Formula & Case & Method & Remark & Result \\
\hline
N2O adsorbed on bare monoclinic HfO2(-111) & coverage 0.76 per nm², intact & RPBE-D3//r²SCAN+rVV10 & - & adsorption energy (negative if bound) -0.31 eV \\
HfF$_4$ on an a-SiO$_2$ surface with an OH density of 4.1 nm⁻² & coverage 0.69 per nm², intact & HSE06-D3//r²SCAN+rVV10 & the same calculation in r2SCAN+rVV10 missed its lab check; one small patch, and a learned potential made the glass; the surface is metastable, as it has a lower form & adsorption energy (negative if bound) -1.49 eV \\
AlCl3 adsorbed on H-terminated Si(100)-(2×1) with one H per dimer atom & coverage 0.85 per nm², intact & ωB97M-V//r²SCAN+rVV10 & not checked against measurements; counts from the monomer, though the vapour can be largely dimers & adsorption energy (negative if bound) -0.81 eV \\
PF3 adsorbed on Mo(110) & - & RPBE//rev-vdW-DF2 & the same calculation in rev-vdW-DF2 missed its lab check & adsorption energy E$_{ads}$ (negative = bound) -0.92 eV; E$_{form}$ (ref. HF(g), PH$_3$(g), H$_2$(g)) -1.94 eV \\